DFT results

Sr$_{3}$Ga$_{2}$O$_{6}$ (I4/mmm, no. 139) by HISS -> calculated bandgap energy E$_{g}$ from HISS 3.72 eV, calculated HISS minimum direct gap minus fundamental gap 0.70 eV
LaZnIn3 (I4mm) by r2SCAN+rVV10 -> magnetic moment 0.00 μ_B/atom
Ag$_{2}$Hg$_{2}$Te$_{3}$O$_{12}$(001) slab (P2$_{1}$/c, no. 14) by DFT (r2SCAN) -> surface energy σ 0.42 J/m2
Cu2CdSiSe2S2 (C2) by HSE06 with spin-orbit coupling where it matters, at 300 K -> HSE06 hole DOS mass 0.90 mₑ
defect chalcopyrite HgGa$_{2}$Se$_{4}$(100) slab by band alignment in G0W0 (on r2SCAN's bands) -> G0W0 ionization potential 7.25 eV, depth of the G0W0 conduction band minimum below the vacuum level at the most stable surface 5.12 eV
PdTe2 (P-3m1) by r2SCAN+rVV10 -> mass density 8.18 g/cc, E$_{coh}$ 3.50 eV per atom, total DOS at the Fermi energy 0.473 per eV per atom; vs measured: density = 8.29 g/cm³ (CdI2 type, polycrystal)
CuMn2O5 (C2/c), (20-1) surface by r2SCAN+U+rVV10 -> surface energy σ 1.48 J/m2
AgZn$_{2}$GaS$_{4}$ (I-42m, no. 121), V$_{S}^{0}$ center, S-rich by DFT (r2SCAN) -> ΔE$_{f}$ 2.89 eV